Calculated properties

crystal, symmetry, case, method, remark, result
amorphous InGaZnO4 (cooled at 3 K/ps), -, "O atom (of a hydroxyl; neighbours Ga at 1.87 Å (which has 4 O), Zn at 2.01 Å (4 O); H at 0.969 Å; 0.97 Å from the defect) at interstitial H (charge -1; as a hydroxyl; nearest metals Ga at 2.4 Å, Zn at 2.5 Å, Zn at 2.9 Å, Zn at 2.9 Å and Ga at 3.1 Å)", HSE06 ΔSCF on r2SCAN geometries, "a learned potential made the glass; metals trap two of the electrons, and in HSE06 such forms are almost never as stable as charge +1; without the cell's charged background, about 0.2 eV higher per unit of positive charge", core-level O 1s binding-energy shift (relative to its element's mean in the defect-free film) 1.80 eV
HfO2/SiO2 on Si(001) (model 2), -, O atom (bonded to 2 Si at 1.62 to 1.64 Å with an angle of 142°; 0.2 Å into the amorphous HfO2 from the SiO2/HfO2 interface nearest the channel's lower face) in a stack, PBEsol ΔSCF on HSE06 geometries, atoms' shifts narrowly missed their lab check; one small model of the interface; includes this model's interface dipole, core-level O 1s binding-energy shift (relative to the mean line inside the amorphous SiO2 on the channel's upper face) -0.35 eV; initial-state part of the O 1s shift (relative to the mean line inside the amorphous SiO2 on the channel's upper face) -0.35 eV; final-state (screening) part of the O 1s shift (relative to the mean line inside the amorphous SiO2 on the channel's upper face) 0.00 eV
a-InGaZnO (In:Ga:Zn = 4:2:3), -, "O atom (of a hydroxyl; neighbours Zn at 2.01 Å (which has 4 O), Zn at 2.26 Å (5 O), In at 2.32 Å (6 O); H at 0.970 Å; 0.97 Å from the defect) at interstitial H (charge -1; as a hydroxyl; nearest metals Zn at 2.3 Å, Zn at 2.5 Å, Zn at 2.7 Å, In at 2.7 Å and In at 2.8 Å)", LAK ΔSCF on r2SCAN geometries, "a learned potential made the glass; it may ionize in a larger cell; metals trap two of the electrons, and in HSE06 such forms are almost never as stable as charge +1; without the cell's charged background, about 0.2 eV higher per unit of positive charge", core-level O 1s binding-energy shift (relative to its element's mean in the defect-free film) 1.77 eV
pristine C54 TiSi2(001), -, "O atom (in ClMoO2; bonded to Mo, and to Ti of the surface) of reacted MoO2Cl2 (split into ClMoO2 (on Si and Ti) and Cl (on Ti)), coverage = 0.64/nm2", RPBE ΔSCF on r2SCAN+rVV10 geometries, "not checked against measurements; the thin slab distorts; the surface is metastable, as it has a lower form; other products may be lower", "core-level O 1s binding-energy shift (relative to O bonded to Mo in gaseous MoO2Cl2, after adding the adsorbate-free surface's work function) -4.53 eV"
β-Ga2O3, C2/m, "N on O's site next to a vacancy of O, charge -1, on the O site with 3 Ga at 1.84 to 1.94 Å and the O site with 4 Ga at 1.87 to 2.07 Å, atom: O with 4 Ga at 1.85 to 2.14 Å, 2.7 Å from the defect", PBEsol ΔSCF on r2SCAN geometries, such values missed their lab check, core-level O 1s binding-energy shift (relative to the same site in the perfect crystal) -0.61 eV; core-level O 1s binding-energy shift (relative to the mean over O's sites in the perfect crystal) -0.50 eV
amorphous SiO2 surface at a coverage of 4.1 OH per nm², -, "O atom (in CH2O; bonded to C, and to Si of the surface) of reacted HCHO (inserted into a surface Si-O bond), coverage = 0.69/nm2", r2SCAN ΔSCF on r2SCAN+rVV10 geometries, "not checked against measurements; one small patch, and a learned potential made the glass; the surface is metastable, as it has a lower form; other products may be lower", core-level O 1s binding-energy shift (relative to O bonded to C in gaseous HCHO) -0.97 eV; initial-state part of the O 1s shift (relative to O bonded to C in gaseous HCHO) 0.62 eV; final-state (screening) part of the O 1s shift (relative to O bonded to C in gaseous HCHO) -1.59 eV
orthorhombic HfO2(100) on amorphous SiO2, -, O atom (bonded to 1 Si at 1.61 Å and 1 Hf at 2.14 Å with an angle of 125°; 0.7 Å into the amorphous SiO2 from the interface) in a stack, PBEsol ΔSCF on HSE06 geometries, atoms' shifts narrowly missed their lab check; one small model of the interface; includes this model's interface dipole, core-level O 1s binding-energy shift (relative to the mean line inside the orthorhombic HfO2) -0.33 eV; initial-state part of the O 1s shift (relative to the mean line inside the orthorhombic HfO2) -0.92 eV; final-state (screening) part of the O 1s shift (relative to the mean line inside the orthorhombic HfO2) 0.59 eV
a-InGaZnO (In:Ga:Zn = 1:2:1), -, "O atom (neighbours Ga at 1.84 Å (which has 4 O), Ga at 1.85 Å (4 O), Zn at 1.99 Å (4 O)), quenched structure 1, no defects", LAK ΔSCF on r2SCAN geometries, not checked against measurements; a learned potential made the glass, core-level O 1s binding-energy shift (relative to its element's mean in the defect-free film) 0.22 eV
a-InGaZnO (In:Ga:Zn = 1:3:2), -, "O atom (neighbours Ga at 1.93 Å (which has 4 O), Ga at 1.96 Å (4 O), Ga at 1.99 Å (4 O), In at 2.44 Å (4 O); 2.37 Å from the defect) at an O vacancy holding two H (charge 0; as two H on metals; the missing O was bonded to 2 In and 1 Ga; nearest metals In at 1.8 Å, Ga at 1.8 Å, In at 2.3 Å, Ga at 3.1 Å and Ga at 3.2 Å)", LAK ΔSCF on r2SCAN geometries, not checked against measurements; a learned potential made the glass, core-level O 1s binding-energy shift (relative to its element's mean in the defect-free film) 0.42 eV
"H/Si(111) (1 ML, one H on each top Si)", -, "O atom (in C5H3F6O2; bonded to C, and to Si of the surface; accepting an H bond from O) of reacted hexafluoroacetylacetone (enol) (turned into C5H3F6O2 (with H from the slab, on Si)), coverage = 0.87/nm2", r2SCAN ΔSCF on r2SCAN+rVV10 geometries, not checked against measurements; other products may be lower, core-level O 1s binding-energy shift (relative to O bonded to C in gaseous Hhfac) -1.93 eV; initial-state part of the O 1s shift (relative to O bonded to C in gaseous Hhfac) -0.29 eV; final-state (screening) part of the O 1s shift (relative to O bonded to C in gaseous Hhfac) -1.64 eV
"Ir(111)-(2×2)-O (θ = 1/4, fcc sites)", -, "O atom (bonded to 2 O) of intact adsorbed O3, coverage = 0.98/nm2", PBEsol ΔSCF on r2SCAN+rVV10 geometries, "not checked against measurements; at best metastable, as a reacted form is lower", "core-level O 1s binding-energy shift (relative to O bonded to 2 O in gaseous O3, after adding the adsorbate-free surface's work function) -8.71 eV"
amorphous In-Ga-Zn oxide (In:Ga:Zn = 1:1:2), -, "O atom (of a hydroxyl; neighbours Zn at 2.05 Å (which has 5 O), In at 2.24 Å (6 O), Zn at 2.24 Å (4 O); H at 0.972 Å; 0.97 Å from the defect) at interstitial H (charge -1; as a hydroxyl; nearest metals Zn at 2.5 Å, In at 2.6 Å, Zn at 2.6 Å, Zn at 2.9 Å and Zn at 3.0 Å)", HSE06 ΔSCF on r2SCAN geometries, "a learned potential made the glass; it may ionize in a larger cell; metals trap two of the electrons, and in HSE06 such forms are almost never as stable as charge +1; includes a lasting rearrangement of the glass; without the cell's charged background, about 0.2 eV higher per unit of positive charge", core-level O 1s binding-energy shift (relative to its element's mean in the defect-free film) 0.97 eV
"hydroxylated hexagonal La2O3(0001), with 10.0 OH per nm²", -, "surface O atom (bonded to 2 La, and to Hf of the adsorbate; 0.2 Å below the adsorbate-free surface's top heavy atom; one of 2 alike) beside the adsorbed product of the step O-H* + O-Hf(NMe2)3* → (O)2Hf(NMe2)2* + HNMe2 (earlier: Hf(NMe2)4 binds at O-H and loses NMe2 as HNMe2), coverage 0.83 per nm²", r2SCAN ΔSCF on r2SCAN+rVV10 geometries, "its lab check passed, but had no case like this; one of several forms of this termination; the surface is metastable, as it has a lower form; the substrate's O line converged slowly; the product may have lower forms; a little less sure, as it converged slowly", core-level O 1s binding-energy shift (relative to the substrate's own line) 0.44 eV; final-state (screening) part of the O 1s shift (relative to the substrate's own line) 0.31 eV
fluorinated (-111) face of monoclinic-phase HfO2 carrying 18.3 fluorine atoms per square nanometer, -, "O atom (bonded to C, and to Hf of the surface) of intact adsorbed Mo(CO)6, coverage = 0.76/nm2", HSE06 ΔSCF on r2SCAN+rVV10 geometries, "not checked against measurements; the surface is metastable, as it has a lower form; a bond of the surface opens", core-level O 1s binding-energy shift (relative to O bonded to C in gaseous hexacarbonylmolybdenum) -0.07 eV
SiO2/Si(001) structure after nitridation, -, O atom (bonded to 2 Si at 1.62 to 1.63 Å with an angle of 129°; 3.4 Å from the defect's centre; 2.0 Å into the amorphous SiO2 from the interface) at a Si dangling bond (backed by three Si) with added F (charge 0; 0.6 Å into the Si from the interface) in a stack, PBEsol ΔSCF on HSE06 geometries, atoms' shifts narrowly missed their lab check; one small model of the interface, core-level O 1s binding-energy shift (relative to the mean line inside the amorphous SiO2 without the defect) -0.27 eV; initial-state part of the O 1s shift (relative to the mean line inside the amorphous SiO2 without the defect) -0.04 eV; final-state (screening) part of the O 1s shift (relative to the mean line inside the amorphous SiO2 without the defect) -0.23 eV
bixbyite In2O3, -, "O-site Cl, charge +1, atom: O with 4 In at 2.08 to 2.24 Å, 4.3 Å from the defect", HSE06 ΔSCF on r2SCAN geometries, such values missed their lab check, core-level O 1s binding-energy shift (relative to the perfect crystal) 0.65 eV
a-InGaZnO (In:Ga:Zn = 3:1:2), -, O atom (of those within 4 Å) whose 1s level changes most at an O vacancy holding one H (charge +1), LAK ΔSCF on r2SCAN geometries, "not checked against measurements; a learned potential made the glass; without the cell's charged background, about 0.2 eV higher per unit of positive charge; some sites aren't minima in HSE06; some sites include a lasting rearrangement of the glass", "core-level O 1s binding-energy shift (relative to its element's mean in the defect-free film, mean over 19 sites) -0.03 eV; core-level O 1s binding-energy shift (relative to its element's mean in the defect-free film, lowest of 19 sites) -0.86 eV; core-level O 1s binding-energy shift (relative to its element's mean in the defect-free film, highest of 19 sites) 0.75 eV"
SiO2 on Si0.75Ge0.25(110) pseudomorphic to Si, -, O atom (bonded to 1 H at 0.96 Å and 1 Si at 1.61 Å with an angle of 123°; 5.7 Å into the amorphous SiO2 from the interface) in a stack, r2SCAN ΔSCF on HSE06 geometries, atoms' shifts narrowly missed their lab check; one small model of the interface, core-level O 1s binding-energy shift (relative to the mean line inside the amorphous SiO2) 0.31 eV
"clean (010)-oriented NiSi surface (Pnma convention, b shorter than a and c)", -, "O atom (bonded to C; one of 2 alike) of intact adsorbed CoCp(CO)2, coverage = 0.89/nm2", PBEsol ΔSCF on r2SCAN+rVV10 geometries, "not checked against measurements; the thin slab distorts; the surface is metastable, as it has a lower form; partly dissociated, with a bond stretched by over 18%; a bond of the surface opens", "core-level O 1s binding-energy shift (relative to O bonded to C in gaseous CoCp(CO)2, after adding the adsorbate-free surface's work function) -2.88 eV"
model 2 of the amorphous SiO2/amorphous InGaZnO4 heterostructure, -, O atom (bonded to 1 Si at 1.59 Å and 1 In at 2.05 Å with an angle of 128°; 1.8 Å into the amorphous SiO2 from the interface) in a stack, r2SCAN ΔSCF on HSE06 geometries, atoms' shifts narrowly missed their lab check; one small model of the interface; includes this model's interface dipole, core-level O 1s binding-energy shift (relative to the mean line inside the amorphous InGaZnO4) -0.34 eV
a-InGaZnO (In:Ga:Zn = 2:1:1), -, "O atom (neighbours In at 2.05 Å (which has 5 O), In at 2.15 Å (5 O), Zn at 2.20 Å (4 O), In at 2.23 Å (6 O); 2.61 Å from the defect) at interstitial H (charge -1; as H on metal; nearest metals Zn at 1.7 Å, In at 1.9 Å, In at 2.6 Å, Zn at 2.7 Å and In at 3.0 Å)", LAK ΔSCF on r2SCAN geometries, "not checked against measurements; a learned potential made the glass; usually not the lowest form at this charge; without the cell's charged background, about 0.2 eV higher per unit of positive charge", core-level O 1s binding-energy shift (relative to its element's mean in the defect-free film) -0.49 eV
Al2O3/Si(001) stack, -, O atom (bonded to 3 Al at 1.75 to 1.85 Å; 7.1 Å into the amorphous Al2O3 from the interface) in a stack, PBEsol ΔSCF on HSE06 geometries, atoms' shifts narrowly missed their lab check; one small model of the interface, core-level O 1s binding-energy shift (relative to the mean line inside the amorphous Al2O3) 0.39 eV; initial-state part of the O 1s shift (relative to the mean line inside the amorphous Al2O3) 0.28 eV; final-state (screening) part of the O 1s shift (relative to the mean line inside the amorphous Al2O3) 0.11 eV
HfO2/SiO2/strained-Si0.75Ge0.25(001) stack (Si in-plane lattice parameter), -, O atom (bonded to 1 P at 1.63 Å and 1 Si at 1.64 Å with an angle of 151°; bonded to the added P; at the Si0.75Ge0.25/SiO2 interface at the channel's lower face) at a Si dangling bond (backed by two Ge and one O) with P in place of the Si (charge 0; 0.3 Å into the Si0.75Ge0.25 from the Si0.75Ge0.25/SiO2 interface at the channel's lower face) in a stack, PBEsol ΔSCF on HSE06 geometries, atoms' shifts narrowly missed their lab check; one small model of the interface; the alloy is an ordered stand-in, core-level O 1s binding-energy shift (relative to the mean line inside the amorphous SiO2 on the channel's upper face without the defect) -0.96 eV; initial-state part of the O 1s shift (relative to the mean line inside the amorphous SiO2 on the channel's upper face without the defect) 0.26 eV; final-state (screening) part of the O 1s shift (relative to the mean line inside the amorphous SiO2 on the channel's upper face without the defect) -1.22 eV
amorphous Al2O3 between W(110) electrodes with 6.2 more O per nm², -, O atom (bonded to 1 Al at 1.80 Å and 2 W at 2.04 to 2.05 Å; 1.7 Å into the amorphous Al2O3 from the electrode's outer plane) in a stack, PBEsol ΔSCF on r2SCAN geometries, "atoms' shifts narrowly missed their lab check; one small model of the interface; the stack has a lower, rebuilt form; the shift's zero is unsure by a few tenths of an eV", core-level O 1s binding-energy shift (relative to the mean line 3 to 5.5 Å from the metal in the amorphous Al2O3) -1.13 eV; initial-state part of the O 1s shift (relative to the mean line 3 to 5.5 Å from the metal in the amorphous Al2O3) 0.20 eV; final-state (screening) part of the O 1s shift (relative to the mean line 3 to 5.5 Å from the metal in the amorphous Al2O3) -1.33 eV
Mo(110) with one threefold-site O atom per two top-layer Mo atoms (2×1 periodicity), -, "O atom (in OH; bonded to H, and to 3 Mo of the surface; one of 2 alike) of reacted H2O2 (split into 2 × OH (on Mo)), coverage = 0.89/nm2", RPBE ΔSCF on r2SCAN+rVV10 geometries, not checked against measurements; other products may be lower, "core-level O 1s binding-energy shift (relative to O bonded to H and O in gaseous H2O2, after adding the adsorbate-free surface's work function) -3.86 eV"
amorphous In-Ga oxide (In:Ga = 2:1), -, hydroxyl's O at interstitial H (charge -1; with two electrons trapped on metals), r2SCAN ΔSCF, "a learned potential made the glass; without the cell's charged background, about 0.2 eV higher per unit of positive charge; some sites may ionize in a larger cell; some sites aren't minima in HSE06; some sites include a lasting rearrangement of the glass; most sites are probably less stable than at charge +1", "core-level O 1s binding-energy shift (relative to its element's mean in the defect-free film, mean over 8 sites) 1.18 eV; core-level O 1s binding-energy shift (relative to its element's mean in the defect-free film, lowest of 8 sites) 0.23 eV; core-level O 1s binding-energy shift (relative to its element's mean in the defect-free film, highest of 8 sites) 2.07 eV"
"gallium zinc oxide (amorphous, 1 Ga per 5 Zn)", -, "O atom (of a hydroxyl; neighbours Zn at 1.93 Å (which has 4 O), Zn at 2.06 Å (4 O); H at 0.988 Å; 0.99 Å from the defect) at interstitial H (charge -1; as a hydroxyl; nearest metals Zn at 2.4 Å, Zn at 2.4 Å, Zn at 2.6 Å, Zn at 2.6 Å and Zn at 3.3 Å)", LAK ΔSCF on r2SCAN geometries, "a learned potential made the glass; it may ionize in a larger cell; metals trap two of the electrons, and in HSE06 such forms are almost never as stable as charge +1; includes a lasting rearrangement of the glass; without the cell's charged background, about 0.2 eV higher per unit of positive charge", core-level O 1s binding-energy shift (relative to its element's mean in the defect-free film) 0.53 eV
monoclinic ZrO2, P21/c, "F on O's site next to interstitial H, charge 0, on the O site with 3 Zr at 2.05 to 2.16 Å, atom: O with 4 Zr at 2.08 to 2.30 Å, 4.0 Å from the defect", r2SCAN ΔSCF, such values missed their lab check, core-level O 1s binding-energy shift (relative to the same site in the perfect crystal) 0.24 eV; core-level O 1s binding-energy shift (relative to the mean over O's sites in the perfect crystal) 0.46 eV; initial-state part of the O 1s shift (relative to the same site in the perfect crystal) 0.22 eV; final-state (screening) part of the O 1s shift (relative to the same site in the perfect crystal) 0.02 eV
amorphous In-Ga-Zn oxide (In:Ga:Zn = 1:1:4), -, "O atom (neighbours Ga at 1.87 Å (which has 4 O), Zn at 1.95 Å (4 O), Zn at 2.03 Å (5 O), Zn at 2.20 Å (5 O); 3.74 Å from the defect) at an O vacancy (charge +2; the missing O was bonded to 1 In, 1 Ga and 1 Zn; nearest metals Ga at 1.9 Å, In at 2.1 Å, Zn at 2.3 Å, Zn at 3.2 Å and Zn at 3.3 Å)", r2SCAN ΔSCF, "not checked against measurements; a learned potential made the glass; includes a lasting rearrangement of the glass; without the cell's charged background, about 0.2 eV higher per unit of positive charge", core-level O 1s binding-energy shift (relative to its element's mean in the defect-free film) 0.63 eV
(0001)-oriented β-Si3N4 with surface concentrations of 6.0 × 10¹⁴ NH2/cm² and 6.0 × 10¹⁴ NH/cm², -, "O atom (in C3H9HfO3; bonded to C and Hf; one of 3 alike) of the adsorbed product of the step N-H* + Hf(OMe)4 → N-Hf(OMe)3* + MeOH, coverage = 0.67/nm2", PBEsol ΔSCF on r2SCAN+rVV10 geometries, not checked against measurements; the product may have lower forms, core-level O 1s binding-energy shift (relative to O bonded to C and Hf in gaseous Hf(OMe)4) -2.41 eV
TiN(111)/orthorhombic Hf0.5Zr0.5O2/TiN(111) stack with 5.6 additional O atoms per nm², -, O atom (bonded to 3 Ti at 2.19 to 2.21 Å and 2 Zr at 2.32 to 2.39 Å; 3.0 Å from the defect's centre; 1.4 Å outside the electrode's outer plane that the polarization points away from) at C on O's site (1.4 Å outside the electrode's outer plane that the polarization points away from) in a stack, LAK ΔSCF on r2SCAN geometries, atoms' shifts narrowly missed their lab check; one small model of the interface; the oxide has a head-to-head domain wall; the shift's zero is unsure by a few tenths of an eV, core-level O 1s binding-energy shift (relative to the mean line 3 to 5.5 Å from the metal in the orthorhombic Hf0.5Zr0.5O2 without the defect) -0.47 eV
a-InGaZnO (In:Ga:Zn = 1:3:6), -, "O atom (neighbours Ga at 1.88 Å (which has 4 O), Zn at 2.03 Å (4 O), Zn at 2.04 Å (4 O), Zn at 2.08 Å (3 O); 2.91 Å from the defect) at interstitial H (charge -1; as H on metal; nearest metals Zn at 1.7 Å, Zn at 1.7 Å, Zn at 2.9 Å, Ga at 3.0 Å and Zn at 3.3 Å)", HSE06 ΔSCF on r2SCAN geometries, "not checked against measurements; a learned potential made the glass; usually not the lowest form at this charge; includes a lasting rearrangement of the glass; without the cell's charged background, about 0.2 eV higher per unit of positive charge", core-level O 1s binding-energy shift (relative to its element's mean in the defect-free film) 0.78 eV